First-principles data

| compound | space group | functional | result |
|---|---|---|---|
| Rb2AgVSe4 | Fddd, No. 70 | r²SCAN+rVV10 | rms atomic displacement of rubidium per Cartesian direction at 0 K 0.058 Å; rms atomic displacement of silver per Cartesian direction at 0 K 0.052 Å; rms atomic displacement of vanadium per Cartesian direction at 0 K 0.044 Å; rms atomic displacement of selenium per Cartesian direction at 0 K 0.050 Å |
| SrSO4 | P6422 | r²SCAN | rms atomic displacement of strontium per Cartesian direction at 0 K 0.042 Å; rms atomic displacement of sulfur per Cartesian direction at 0 K 0.045 Å; rms atomic displacement of oxygen per Cartesian direction at 0 K 0.065 Å |
| LiLa2TaO6 | P21/c | r²SCAN | rms atomic displacement of lithium per Cartesian direction at 0 K 0.094 Å; rms atomic displacement of lanthanum per Cartesian direction at 0 K 0.035 Å; rms atomic displacement of tantalum per Cartesian direction at 0 K 0.028 Å; rms atomic displacement of oxygen per Cartesian direction at 0 K 0.059 Å |
| Ca2GeB2O7 | P-421m, No. 113 | r²SCAN | rms atomic displacement of calcium per Cartesian direction at 0 K 0.046 Å; rms atomic displacement of germanium per Cartesian direction at 0 K 0.033 Å; rms atomic displacement of boron per Cartesian direction at 0 K 0.052 Å; rms atomic displacement of oxygen per Cartesian direction at 0 K 0.053 Å |
| PtCrSnO6 | P42nm | r²SCAN | rms atomic displacement of platinum per Cartesian direction at 0 K 0.024 Å; rms atomic displacement of chromium per Cartesian direction at 0 K 0.035 Å; rms atomic displacement of tin per Cartesian direction at 0 K 0.029 Å; rms atomic displacement of oxygen per Cartesian direction at 0 K 0.052 Å |
| SrPuO4 | C2/m, No. 12 | r²SCAN | rms atomic displacement of strontium per Cartesian direction at 0 K 0.038 Å; rms atomic displacement of plutonium per Cartesian direction at 0 K 0.025 Å; rms atomic displacement of oxygen per Cartesian direction at 0 K 0.057 Å |
| thorium(IV) selenide | Pnma, No. 62 | r²SCAN+rVV10 | rms atomic displacement of thorium per Cartesian direction at 0 K 0.032 Å; rms atomic displacement of selenium per Cartesian direction at 0 K 0.042 Å |
| Fe3B2 | P4/mbm, No. 127 | r²SCAN | rms atomic displacement of iron per Cartesian direction at 0 K 0.036 Å; rms atomic displacement of boron per Cartesian direction at 0 K 0.056 Å |
| KYSiS4 | P21 | r²SCAN | rms atomic displacement of potassium per Cartesian direction at 0 K 0.072 Å; rms atomic displacement of yttrium per Cartesian direction at 0 K 0.043 Å; rms atomic displacement of silicon per Cartesian direction at 0 K 0.049 Å; rms atomic displacement of sulfur per Cartesian direction at 0 K 0.055 Å |
| Ba2InMoO6 | I4/mmm, No. 139 | r²SCAN+U | rms atomic displacement of barium per Cartesian direction at 0 K 0.036 Å; rms atomic displacement of indium per Cartesian direction at 0 K 0.030 Å; rms atomic displacement of molybdenum per Cartesian direction at 0 K 0.030 Å; rms atomic displacement of oxygen per Cartesian direction at 0 K 0.062 Å |
| CsTmS2 | R-3m | r²SCAN+rVV10 | rms atomic displacement of cesium per Cartesian direction at 0 K 0.045 Å; rms atomic displacement of thulium per Cartesian direction at 0 K 0.034 Å; rms atomic displacement of sulfur per Cartesian direction at 0 K 0.051 Å |
| Sr2BiScO6 | P21/c, No. 14 | r²SCAN | rms atomic displacement of strontium per Cartesian direction at 0 K 0.041 Å; rms atomic displacement of bismuth per Cartesian direction at 0 K 0.025 Å; rms atomic displacement of scandium per Cartesian direction at 0 K 0.039 Å; rms atomic displacement of oxygen per Cartesian direction at 0 K 0.060 Å |
| nitrate of potash phase IV | Pnma, No. 62 | r²SCAN | rms atomic displacement of potassium per Cartesian direction at 0 K 0.067 Å; rms atomic displacement of nitrogen per Cartesian direction at 0 K 0.064 Å; rms atomic displacement of oxygen per Cartesian direction at 0 K 0.086 Å |
| Na2PdS2 | Cmc21, No. 36 | r²SCAN | rms atomic displacement of sodium per Cartesian direction at 0 K 0.073 Å; rms atomic displacement of palladium per Cartesian direction at 0 K 0.038 Å; rms atomic displacement of sulfur per Cartesian direction at 0 K 0.054 Å |
| Cu2HgGeTeS3 | Cm, No. 8 | r²SCAN | rms atomic displacement of copper per Cartesian direction at 0 K 0.054 Å; rms atomic displacement of mercury per Cartesian direction at 0 K 0.045 Å; rms atomic displacement of germanium per Cartesian direction at 0 K 0.042 Å; rms atomic displacement of tellurium per Cartesian direction at 0 K 0.039 Å; rms atomic displacement of sulfur per Cartesian direction at 0 K 0.052 Å |
| ordered Hf0.25Zr0.75S2 | R-3m, No. 166 | r²SCAN+rVV10 | rms atomic displacement of hafnium per Cartesian direction at 0 K 0.036 Å; rms atomic displacement of zirconium per Cartesian direction at 0 K 0.043 Å; rms atomic displacement of sulfur per Cartesian direction at 0 K 0.051 Å |